Calculated properties

Q: What does GFN1-xTB (tight binding) give for WMo2S4Se2 (Cm) (+1.5% uniaxial strain along [010], other dimensions held) (remark: doubtful)?
A: The electron effective mass is 0.87 m₀.

Q: What does rev-vdW-DF2 give for WMoS2Te2 (Cm) ((100)-plane biaxial strain: +1.5%, cell clamped out of plane)?
A: The electron effective mass is 0.56 m₀.

Task: estimate the GGA-PBE result for m-ZrO2.
Answer: electron effective mass 1.41 m₀

Q: What does GGA-PBE give for CdZnAl4O8 (F-43m)?
A: The electron effective mass is 0.31 m₀.